| compound | case | theory | remark | shortest bond length between an I atom of the adsorbate and an Hf atom of the surface [Å] | shortest bond length between an Si atom of the adsorbate and an O atom of the surface [Å] | shortest H-bond distance r(H···I), surface O-H donor [Å] | largest change in I-Si bond length on adsorption [Å] |
|---|---|---|---|---|---|---|---|
| amorphous HfO2 bearing 6.7 OH per nm², with adsorbed SiI4 | molecularly adsorbed at 0.84 per nm² | r2SCAN+rVV10 | one small patch, and a learned potential made the glass; at best metastable, as a reacted form is lower in r2SCAN+rVV10 | 3.21 | 1.78 | 2.54 | 0.356 |